According to GFN1-xTB (tight binding), Ti4CN3 (#65) (biaxial ε∥ = +0.5%, (100) plane) has an energy relative to the unstrained cell of 0.784 meV/atom and a mean in-plane stress, positive in tension of 2.107 GPa.
According to PBEsol, PbSb2O6-type CaSb2O6 (P-31m) (+2.25% uniaxial strain along [1-100], other dimensions held) has an energy relative to the unstrained cell of 4.743 meV/atom and a uniaxial stress, positive in tension of 5.356 GPa.
According to MACE-MPA-0 (machine-learned potential), Zn5S3SeTe (R3m) (-2.4% biaxial strain in the (0001) plane) has an energy relative to the unstrained cell of 9.666 meV/atom and a mean in-plane stress, positive in tension of -2.950 GPa.
According to GFN1-xTB (tight binding), ordered Hf0.25Ti0.75O2 (#47) (+0.8% [010] uniaxial strain) has an energy relative to the unstrained cell of 0.492 meV/atom and a uniaxial stress, positive in tension of 2.018 GPa.